{"formula": "Ru(0001)-(2×2) with 0.25 ML of O in hcp sites", "case": "surface Ru atom (bonded to 9 Ru, and to Cl of the adsorbate; 1.2 Å below the adsorbate-free surface's top heavy atom; one of 4 alike) beside reacted MoCl5 (split into Cl4Mo (on Ru) and Cl (on Ru)), adsorption density 0.99 nm⁻²", "xc": "RPBE ΔSCF on r²SCAN+rVV10 geometries", "remark": "its lab check passed, but had no case like this; other products may be lower", "Ru 3d5/2 BE (vs. EF, one-point calibration to experiment) [eV]": 279.61, "Ru 3d5/2 relative binding energy (substrate line set to zero) [eV]": -0.38}